First-principles data

1. C$_{6}$ILi$_{2}$ (space group R3m): r²SCAN+rVV10, from the optical spectrum plasma energy of the free electrons 4.30 eV
2. PtSr$_{3}$ (space group Cmcm): r²SCAN, from the optical spectrum plasma energy of the free electrons 2.14 eV
3. Li2Sr3Hf8N12 (space group R-3m), wavelength: 633, thickness: 10: r²SCAN, from the optical spectrum plasma energy of the free electrons 4.08 eV
4. GeSbTe$_{2}$ (space group R-3m): r²SCAN, from the optical spectrum plasma energy of the free electrons 8.25 eV
5. Ca$_{2}$Ir (space group I4/mcm): r²SCAN+rVV10, from the optical spectrum plasma energy of the free electrons 4.21 eV
6. GaY (space group Cmcm): r²SCAN+rVV10, from the optical spectrum plasma energy of the free electrons 3.26 eV
7. Hg$_{2}$In$_{2}$Li (space group I4/mmm): r²SCAN+rVV10, from the optical spectrum plasma energy of the free electrons 7.26 eV
8. ThCr2Si2-type BaPd2As2 (space group I4/mmm): r²SCAN, from the optical spectrum plasma energy of the free electrons 4.76 eV
9. Y2PdPt (space group Fm-3m), wavelength: 633, thickness: 10: PBEsol, from the optical spectrum plasma energy of the free electrons 5.98 eV
10. CaGa$_{2}$Pt$_{2}$ (space group I4/mmm), wavelength: 633, thickness: 10: PBE, from the optical spectrum plasma energy of the free electrons 5.89 eV
11. Li$_{3}$NNa (space group P3m1): r²SCAN+rVV10, from the optical spectrum plasma energy of the free electrons 3.10 eV
12. AuSc (space group Pm-3m): r²SCAN, from the optical spectrum plasma energy of the free electrons 5.91 eV